DFT results

Task: estimate the r²SCAN result for orthorhombic Ag1 Mn1 S4 Ti1 (Imma) (+3% biaxial strain parallel to (001)).
Answer: maximum first-shell bond length around manganese 2.464 Å and out-of-plane strain normal to (001) -5.888 %

Q: What does GGA-PBEsol give for orthorhombic MnB4 (manganese tetraboride) (Pnnm)?
A: The maximum first-shell bond length around manganese is 2.226 Å.

Q: What does rVV10 give for monoclinic Mn1 Se3 Ta1 (P2_1/m) (external pressure of 2 GPa)?
A: The maximum first-shell bond length around manganese is 3.016 Å and the (V − V_0)/V_0 is -4.440 %.

Task: estimate the r²SCAN result for monoclinic Mn1 Ni1 Zr8 (C2/m) (uniaxially strained by -0.75% along [010]).
Answer: maximum first-shell bond length around manganese 2.828 Å and mean ε_trans 0.236 %

Q: What does GGA-PBEsol give for orthorhombic Ir1 Mn1 Rh1 V1 (Pmmm) (remark: doubtful)?
A: The maximum first-shell bond length around manganese is 2.671 Å.

Q: What does GGA-PBEsol give for MnNi10 (C2/m) (+3.6% uniaxial strain along [010])?
A: The maximum first-shell bond length around manganese is 2.499 Å and the mean ε_trans is -1.211 %.

Task: estimate the GGA-PBEsol result for orthorhombic Co3 Mn3 Ni2 (Immm) (+2% biaxial strain parallel to (100)).
Answer: maximum first-shell bond length around manganese 2.840 Å and out-of-plane strain normal to (100) -2.781 %

Q: What does GGA-PBEsol give for orthorhombic Fe3 Mn1 Ni8 (Fmmm)?
A: The maximum first-shell bond length around manganese is 2.562 Å.